First-principles data

AM05 gives La3YO6 (P3m1) a volume per atom of 15.4 Å³ per atom. PBEsol predicts that monoclinic GaAlO3 (C2/m) has an a of 12.11 angstrom, a length of lattice vector b of 3.000 angstrom, a length of lattice vector c of 5.718 angstrom, a crystallographic density Dx of 4.759 g/cm^3, a mean nearest-neighbour distance of 1.808 angstrom and a ∠(a, c) of the conventional cell of 103.5 °. PBE predicts that FeNiTe2 (P-3m1) (-2.4% (11-20) biaxial strain) has a DOS near EF (about ±0.2 eV) of 0.900 states/eV per atom, a Fermi-surface average of vF of 3.149 10⁵ m/s, an E_strained − E_unstrained of 12.60 meV/atom and an average in-plane stress (tensile positive) of -4.721 GPa. RPBE predicts that CoPtCu2 (P4mm) has a magnetization M of 0.48 μ_B/atom. GFN1-xTB (tight binding) gives MoS4W (Pm) (ε_biax = +1% in the (001) plane, all other strains zero) (remark: doubtful) a me* of 0.72 m_0. PBEsol gives Cd2Se2Te3Zn3 (R3m) (remark: doubtful: the gap is so narrow that the bands may be inverted) a hole conductivity effective mass (directional harmonic mean) of 0.189 m_0. PBE gives WPt (P4/mmm) (-4.5% uniaxial strain along [110]) a DOS near EF (about ±0.2 eV) of 0.706 states/eV per atom, a Fermi-surface average of vF of 4.648 10⁵ m/s, an E_strained − E_unstrained of 19.57 meV/atom and a uniaxial stress σ (positive in tension) of -8.264 GPa. PET-OMat-S (machine-learned potential) gives Sn3Ge2SiN8 (C2/m) (-1% uniaxial strain along [001]) an E_strained − E_unstrained of 1.254 meV/atom and a uniaxial stress σ (positive in tension) of -3.451 GPa.